Simulation summary

YTlTe4 (space group P4/nmm)
functional: r2SCAN+rVV10
formation enthalpy: -0.77 eV per atom

Zn3Hg2Se5 (space group Imm2)
functional: r2SCAN+rVV10
formation enthalpy: -0.58 eV per atom

InLiP (space group P6_3/mmc)
functional: HSE
formation enthalpy: -0.52 eV per atom

HgCu2SiTe4 (space group Pmn2_1)
functional: r2SCAN+rVV10
formation enthalpy: -0.12 eV per atom

V4SiC2 (space group Cmcm)
functional: r²SCAN
formation enthalpy: -0.61 eV per atom

CuCsTeSe3 (space group P2_13)
functional: r²SCAN
formation enthalpy: -0.52 eV per atom

CdCs2SiSe4 (space group Fddd)
functional: r2SCAN+rVV10
formation enthalpy: -1.04 eV per atom

WNb2Te3S6 (space group Pmc2_1)
functional: vdW-DF3-opt2
formation enthalpy: -0.73 eV per atom

CsAlSn4Ge (space group Fdd2)
functional: r²SCAN
formation enthalpy: -0.09 eV per atom

Pt3Lu4GeO14 (space group R-3m), without spin polarization
functional: r2SCAN+U
formation enthalpy: -2.46 eV per atom

InCdSeI (space group R3m)
functional: r2SCAN+rVV10
formation enthalpy: -0.50 eV per atom

Be4OsFe5Si6 (space group P4/mmm)
functional: r²SCAN
formation enthalpy: -0.25 eV per atom

Zr2ScB2N2 (space group R-3m)
functional: optB86b-vdW
formation enthalpy: -1.65 eV per atom

Nb4Ta6O7 (space group P4/mmm)
functional: r²SCAN
formation enthalpy: -1.77 eV per atom

Rh3Pt4PbO8 (space group R-3m)
functional: r²SCAN
formation enthalpy: -0.61 eV per atom

SnZnN2 (space group P-4m2)
functional: r2SCAN+rVV10
formation enthalpy: -0.14 eV per atom